Within r2SCAN+rVV10, K2ErSbTe4 in P2/m is found to have a cell volume per atom of 35 A^3/atom. RbNpS3 in Pm-3m was studied in r2SCAN+rVV10, where its cell volume per atom equals 28 A^3/atom.